First-principles data

(101) face of alpha-cristobalite SiO2 carrying 4.9 hydroxyls per square nanometre as single silanols, surface O atom (bonded to H and Si, and to Hf of the adsorbate; donating an H bond to O; 0.1 Å below the adsorbate-free surface's top heavy atom) beside the adsorbed product of the step O-HfI3* + H2O → O-HfI2(OH)* + HI (earlier: HfI4 binds at O-H and loses I as HI), adsorbed at a surface density of 0.61 × 10¹⁴ per cm² by PBEsol ΔSCF on r²SCAN+rVV10 geometries (remark: its lab check passed, but had no case like this; the product may have lower forms) -> binding energy Eb of the oxygen 1s level with respect to the vacuum level of the surface without adsorbates (calibrated to one measured line) 539.26 eV, ΔEB(O 1s) relative to the substrate line 1.32 eV
clean (111) surface of platinum, O atom (in CO; bonded to C) of the adsorbed product of the step Ru(dmbd)(CO)3 → Ru(dmbd)(CO)2* + CO* (dmbd = 2,3-dimethylbutadiene), adsorbed at a surface density of 0.94 × 10¹⁴ per cm² by PBEsol ΔSCF on r²SCAN+rVV10 geometries (remark: its lab check passed, but had no case like this; the program warned about the relaxation's electronic state; the product may have lower forms) -> O 1s XPS peak position on a Fermi-referenced binding-energy scale calibrated with one measured line 530.51 eV
bare amorphous InGaZnO4, O atom (in CHO2; bonded to C, and to Zn of the surface) of reacted HCOOH (split into CHO2 (on In and Zn) and H (on O)), coverage 0.86 per nm² by HSE06 ΔSCF on r²SCAN+rVV10 geometries (remark: its lab check passed, but had no case like this; one small patch, and a learned potential made the glass; other products may be lower) -> binding energy Eb of the oxygen 1s level with respect to the vacuum level of the surface without adsorbates (calibrated to one measured line) 538.28 eV, ΔEB(O 1s) relative to the substrate line 2.24 eV
bare α-Al2O3(1-102) by r²SCAN ΔSCF on r²SCAN+rVV10 geometries -> BE(O 1s) relative to E_vac for interior atoms ~4 Å beneath the surface (single-line experimental calibration) 536.02 eV